CHGNet 0.3.0 (machine-learned potential) gives Cs2MoOBr5 (I4mm) (+1.5% biaxial strain in the (001) plane) (remark: without LO-TO splitting) a maximum zone-center phonon frequency (no LO-TO splitting) of 804 cm^-1.
r²SCAN gives In4Sn2TeS (I-4) (on the lattice of Ga4Sn2TeS) a lowest Γ-point phonon frequency excluding acoustic modes (imaginary reported as negative) of -37.99 cm^-1.
HSE06 gives C3 Mg2 (C2/m) (+3.6% uniaxial strain along [001]) a calculated VBM–CBM gap of 1.9 eV.
r²SCANh gives Br1 I1 O1 Sr2 (Ima2) (-1.5% biaxial strain in the (100) plane) a mean atomic volume of 30 A^3/atom.